Simulation summary

V-doped InGaZnO4 (R3m, 11.1% of Zn sites substituted, 1.4×10²¹ cm⁻³), crystal with Ga and Zn in separate layers, periodic array of neutral dopants, at the undoped r2SCAN lattice, no spin-orbit coupling
functional: TASK on r2SCAN geometries
remark: the same calculation in HSE06 missed its lab check; the mass is rough, as the band is strongly mixed
electron optical mass: 0.551 m_0
bare plasma energy: 1.85 eV

In2O3 (Ia-3) doped on In sites at an atomic ratio P/(P + In) = 6.25% (1.9×10²¹ cm⁻³), periodic array of neutral dopants, site beside 6 O, at the undoped r2SCAN lattice, site symmetry 2, no spin-orbit coupling
functional: TASK on r2SCAN geometries
remark: the same calculation in HSE06 missed its lab check; the host is distorted throughout the cell
electron optical mass: 0.730 m_0
bare plasma energy: 2.69 eV

heavily H-doped α-Ga2O3 (R-3c), [H] = 6.5×10²⁰ cm⁻³ (1.04% of O sites), periodic array of neutral dopants, at the undoped r2SCAN lattice, no spin-orbit coupling
functional: LAK on r2SCAN geometries
remark: the same calculation in HSE06 missed its lab check
electron optical mass: 0.417 m_0
bare plasma energy: 1.46 eV

Fd-3m diamond containing 5.5×10²¹ cm⁻³ of substitutional Sb (3.12% of all C sites), periodic array of neutral dopants, at the undoped r2SCAN lattice, no spin-orbit coupling
functional: LAK on r2SCAN geometries
remark: the same calculation in HSE06 missed its lab check
electron optical mass: 0.509 m_0
bare plasma energy: 3.87 eV

MgZnO2 (Pmc21) with 6.25% of the Zn sites occupied by Sb (1.3×10²¹ cm⁻³), ordered alloy, periodic array of neutral dopants, at the undoped r2SCAN lattice, site symmetry m, no spin-orbit coupling
functional: LAK on r2SCAN geometries
remark: the same calculation in HSE06 missed its lab check; another form is close in energy, and other methods may prefer it; the mass is rough, as the band is strongly mixed
electron optical mass: 0.653 m_0
bare plasma energy: 1.67 eV

ZnO (P63mc) at a doping level of 2.6×10²¹ cm⁻³ (6.25% substitution of Zn by As), periodic array of neutral dopants, at the undoped r2SCAN lattice, site symmetry m, no spin-orbit coupling
functional: HSE06 on r2SCAN geometries
remark: this method missed its lab check; the mass is rough, as the band is strongly mixed
electron optical mass: 0.624 m_0
bare plasma energy: 2.42 eV

Mo_Zn-doped Zn2SnO4 (P4122) at 12.5% site fraction, 3.1×10²¹ Mo/cm³, periodic array of neutral dopants, site beside 6 O, at the undoped r2SCAN lattice, no spin-orbit coupling
functional: LAK on r2SCAN geometries
remark: the same calculation in HSE06 missed its lab check
electron optical mass: 0.648 m_0
bare plasma energy: 2.56 eV

MgZnO2 (Pmc21) with 12.5% of the Mg sites occupied by Ce (2.6×10²¹ cm⁻³), ordered alloy, periodic array of neutral dopants, at the undoped r2SCAN lattice, no spin-orbit coupling
functional: LAK on r2SCAN geometries
remark: the same calculation in HSE06 missed its lab check; the mass is rough, as the band is strongly mixed
electron optical mass: 0.723 m_0
bare plasma energy: 2.25 eV

2H-MoSe2 (P63/mmc) with Re on 4.17% of the Mo sites (6.7×10²⁰ cm⁻³), bulk layered crystal, periodic array of neutral dopants, at the undoped r2SCAN+rVV10 lattice, no spin-orbit coupling
functional: LAK on r2SCAN+rVV10 geometries
remark: the same calculation in HSE06 missed its lab check; the sampled k-points may miss some valleys
electron optical mass: 0.688 m_0
bare plasma energy: 1.16 eV